Calculated properties

TiSi2 (Fddd), Os migration by the vacancy mechanism, on Ti's site, paired with a vacancy of Ti, axes a < b < c; RPBE on r2SCAN geometries (remark: not checked against measurements; activation energies built on it missed their lab check); E_m along [011] 4.15 eV; upper bound on the barrier to 3D long-range migration, E_m 4.46 eV; maximum saddle-point energy of the dopant-moving jumps, with the lowest dopant–vacancy pair as zero 4.15 eV
initial complex formed between Ta(OH)2I3 and H2O in the gas phase before protolytic cleavage to Ta(OH)3I2 and HI, spin-zero state; ωB97X-D3(BJ); H-I internuclear distance for the bond formed in going from reactants to products 2.89 angstrom; H-I MBO (bond formed on reaction) 0.00
sapphire (aluminium oxide), Mo on the Al site (MoAl), total magnetic moment 1 μB for q = -2 and 0 μB for q = -3; HISS (remark: such values missed their lab check); emission linewidth at 0 K for hole capture by the -3 charge state 0.73 eV
perovskite (CaTiO3)_8 containing 1 substitutional Pb at Ca positions, relaxed to zero stress, space group Pm, pseudocubic a ≤ b ≤ c, monodomain at 0 K, strain clamped; DFT-PBEsol (remark: the same calculation in r2SCAN+rVV10 missed its lab check; the perovskite cell's tilts and polarity may come from its cation order; the cell is polar, so this may be a frozen ferroelectric's response; r2SCAN+rVV10 overestimates undoped CaTiO3's permittivity); minimum eigenvalue of the total (electronic + ionic) dielectric tensor 149; intermediate principal static dielectric constant 241; highest principal value of the static permittivity tensor 470
vacuum-separated Hf0.5Zr0.5O2 (101) slab containing 6 cation planes and constructed from the tetragonal structure (space group P42/nmc), indexed on a 3.6 × 3.6 × 5.2 Å cell, Hf and Zr in alternate planes, bare, doped with 1 Y for Hf and 1 interstitial H per 45 Å² cell, dopants in the middle layers; PBEsol on r2SCAN+rVV10 geometries (remark: not checked against measurements; the doped film is only metastable); ΔE_sol for host + bixbyite Y2O3 + H2O → doped host + monoclinic HfO2 0.261 eV per Y; size of the change in the vacuum-level discontinuity caused by doping 0.14 eV
amorphous In-Zn-O with In:Zn = 5:1, In atom (bonded to 6 O; 3.67 Å from the defect) at interstitial H (charge -1; as a hydroxyl; nearest metals Zn at 2.2 Å, In at 2.3 Å, In at 2.6 Å, In at 2.8 Å and In at 3.4 Å); HSE06 on r2SCAN geometries (remark: such values missed their lab check, which had only other elements; a learned potential made the glass; it may ionize in a larger cell; metals trap two of the electrons, and in HSE06 such forms are almost never as stable as charge +1); QCC C_Q for In-115 158 MHz
the reaction Si3H8* → SiH3SiH2SiH2* + H* on Ni-terminated δ-Ni2Si(100) (axes b < a < c) precovered with 2.9 CH2CHCH2 per nm², 1.05 nm² cell; RPBE//rev-vdW-DF2 (remark: the layer rearranges into a higher form than its reference, and a lower one may exist); E_TS relative to the gas-phase reactant 0.07 eV; ΔE_TS relative to the clean surface (gas-phase reference for both) 2.26 eV
4H-SiC (P63mc) with O on 6.25% of the C sites (3.0×10²¹ cm⁻³), periodic array of neutral dopants, site beside 4 Si (hexagonal), at the undoped r2SCAN lattice, site symmetry m, no spin-orbit coupling; HSE06 on r2SCAN geometries (remark: not checked against measurements; the structure may be peculiar to so small a cell; another form is close in energy, and other methods may prefer it; the conduction band edge is ill-defined); energy of the lowest split conduction-band-edge level in the doped crystal relative to the undoped edge -2.980 eV; Bloch spectral weight of the lowest-lying level of the split CB edge 9 %; shift of the second-lowest split CBM level upon doping -0.217 eV; spectral weight of the second-lowest sublevel of the split CBM 19 %; energy change from undoped to doped crystal for the third-lowest sublevel of the conduction band minimum 0.112 eV; w_3 of the split conduction band minimum 43 %
amorphous Ga-Zn oxide (Ga:Zn = 1:1), Zn atom (bonded to 4 O; 2.78 Å from the defect) at an O vacancy (charge 0; the missing O was bonded to 2 Ga and 1 Zn; nearest metals Ga at 1.2 Å, Ga at 1.6 Å, Zn at 2.1 Å, Zn at 2.8 Å and Ga at 3.2 Å); HSE06 on r2SCAN geometries (remark: such values missed their lab check; a learned potential made the glass; the sign means little, as η is near 1); ⁶⁷Zn quadrupole coupling C_Q (eQV_zz/h) 17.2 MHz
additional Ar atom in a-Ti35Si22N43, in one cell, at the most stable site, with nearby atoms N 2.68, N 2.69, Ti 2.69, N 2.74, Ti 2.97, N 3.01, Ti 3.01, Ti 3.03, N 3.04, N 3.05, Ti 3.05, Ti 3.44 Å away; DFT-r2SCAN (remark: a most stable site has a host atom moved to another place, and a lower one may have been missed; a learned potential made the glass); vibrational frequency ν_min of Ar (lowest of 3 modes, fixed host) 147 cm^-1; second-highest of the three vibrational frequencies of Ar in the frozen host 205 cm^-1; highest of the three Ar vibrational frequencies with host atoms fixed 236 cm^-1
zinc(II) oxide, Ir on the Zn site (IrZn), charge +2, spin 1/2, about Cs symmetry, nucleus: O with 1 Ir at 1.94 Å and 3 Zn at 2.01 to 2.10 Å, 1.94 Å from the atom with the most spin, mean of 2 alike; r2SCAN on HSE06 geometries (remark: sensitive to the k-mesh; in a test radical the isotropic part was over 25% off the all-electron value); ¹⁷O isotropic hyperfine coupling constant -38.7 MHz; A_dip(¹⁷O) (A∥ = A_iso + 2A_dip) -20.0 MHz
near-interface Si dangling bond backed by three O, SiO2 on Si(001), 3.1 Å into the amorphous SiO2 from interface 1, total charge 0, reaction: Si• + HF → Si-F + H; LC-ωPBE (remark: one path at one site in one model; the products have a lower arrangement; not checked against measurements); back-reaction barrier, E_b,rev 1.78 eV; E_FS − E_IS -0.85 eV
the second intermediate in the aqueous cleavage of the Ti-O bond of Ti(OH)3-OTi(OH)3 (a cluster model of TiO2) by H2SO4, 3 further explicit waters, etchant at 1 mol/L, its parts already together, a path on which the metal first binds the new group; at this point: with the bond whole and a new group other than water on the metal; ωB97M-V/SMD//B3LYP-D4; Wiberg bond index of the Ti–O bond to the leaving group 0.56; IAO charge on the central Ti atom 1.43 e; IAO charge on the leaving O -0.80 e
hydroxylated monoclinic HfO2(-111), with 2.3 terminal OH, 2.3 bridging OH and 2.3 H2O per nm², one impact of a neutral 50 eV Ar atom, incident along the normal, aimed at a point 0.1 Å from the highest Hf atom, on a line that passes 1.78 Å from O 1.0 Å below the top and 0.10 Å from Hf 2.1 Å below the top, slab at 0 K; r2SCAN molecular dynamics (remark: the pseudopotentials make the closest collision's repulsion too high; the total energy wasn't well conserved; one trajectory, not a mean); maximum O recoil energy in the slab 5.21 eV; maximum Hf recoil energy in the slab 24.59 eV; maximum H recoil energy in the slab 0.50 eV
metallic rhodium (Fm-3m), interstitial O paired with Mn substituting for Rh, cell with 108 lattice sites, defect–defect distance 4.19 Å, 1 bridging host atom, O 4-fold coordinated to Rh; DFT-r2SCAN; minimum O-Rh distance 1.91 angstrom
Mo3Si (Pm-3n), interstitial V; RPBE on r2SCAN geometries (remark: not checked against measurements); solution energy of V relative to bulk V 5.91 eV